| Crystal | Space group | Case | Method | Remark | Result |
|---|---|---|---|---|---|
| GeSb2S2Te2 | R3m | - | rev-vdW-DF2 | - | unit cell dimension a 4.092 Å; cell length c 39.04 Å; crystallographic density Dx 5.590 g cm⁻³; mean NN distance 2.803 Å; average interlayer distance d 13.01 Å |
| CdHgSeTe (11-20) surface | R3m, no. 160 | t_film = 4.5 Å | r2SCAN meta-GGA | - | CBM depth below vacuum 3.7 eV |
| NiP2O6 | P-31m, no. 162 | - | r2SCAN meta-GGA | not the ground state | calculated occupied-unoccupied gap 2.958 eV |
| Na2BrCl | P4/mmm | - | PBEsol+D3(BJ) | - | Debye temperature from elastic constants 279.0 K |